Simulation summary

| crystal | space group | theory | remark | mixing enthalpy with respect to Pm Sb$_8$Se$_5$S$_7$ and Pm Sb$_8$Te$_5$S$_7$ [meV/atom] |
|---|---|---|---|---|
| Sb$_8$Te$_4$SeS$_7$ | Pm, no. 6 | DFT-LDA | doubtful: it includes the strain energy of another functional's geometry | -1.025 |
| Sb$_8$TeSe$_4$S$_7$ | Pm, no. 6 | DFT-LDA | doubtful: it includes the strain energy of another functional's geometry | 1.862 |